Calculated properties

Q: What does r2SCAN+rVV10 give for Sr2SbH (P4/nmm)?
A: The VB1–VB2 splitting is 0.00 eV.

Q: What does r2SCAN+rVV10 give for monoclinic CsThTe$_2$Br (P2$_1$/m, no. 11)?
A: The VB1–VB2 splitting is 0.19 eV.

Q: What does r2SCAN+rVV10 give for monoclinic Al$_3$AsSe$_3$ (Cm, no. 8)?
A: The VB1–VB2 splitting is 0.93 eV.

Task: estimate the r2SCAN+rVV10 result for triclinic C$_7$H$_3$OClF$_2$ (P$\bar{1}$, no. 2).
Answer: VB1–VB2 splitting 0.46 eV

Q: What does r2SCAN give for HgPbP14 (Pnma)?
A: The VB1–VB2 splitting is 0.02 eV.

Q: What does r2SCAN+rVV10 give for Y$_2$CdS$_4$ thiospinel?
A: The VB1–VB2 splitting is 0.00 eV.

Task: estimate the r2SCAN+rVV10 result for monoclinic Na$_2$PmDyTe$_4$ (P2/m, no. 10).
Answer: VB1–VB2 splitting 0.00 eV

Q: What does r2SCAN+rVV10 give for C10H8Br2N2Zn (C2/c)?
A: The VB1–VB2 splitting is 0.00 eV.

Q: What does r2SCAN+rVV10 give for trigonal Cs$_2$LiRhCl$_6$ (P$\bar{3}$m1, no. 164)?
A: The VB1–VB2 splitting is 0.00 eV.

Task: estimate the r2SCAN+rVV10 result for rhombohedral Na$_2$BiGaBr$_6$ (R3, no. 146).
Answer: VB1–VB2 splitting 1.37 eV

Q: What does r2SCAN give for orthorhombic CaCuScSe$_3$ (Cmcm, no. 63)?
A: The VB1–VB2 splitting is 0.00 eV.

Task: estimate the r2SCAN result for AgSnF5 (C2/c).
Answer: VB1–VB2 splitting 0.00 eV

Task: estimate the r2SCAN result for IrSbP (P21/c).
Answer: VB1–VB2 splitting 0.00 eV

Q: What does r2SCAN give for tetragonal Ag$_2$MgSiS$_4$ (I$\bar{4}$2m, no. 121)?
A: The VB1–VB2 splitting is 0.00 eV.

Q: What does r2SCAN+rVV10 give for tetragonal NaAg$_2$PSe$_4$ (I$\bar{4}$2m, no. 121)?
A: The VB1–VB2 splitting is 0.88 eV.

Task: estimate the r2SCAN result for RbRhS2 (R-3m).
Answer: VB1–VB2 splitting 0.46 eV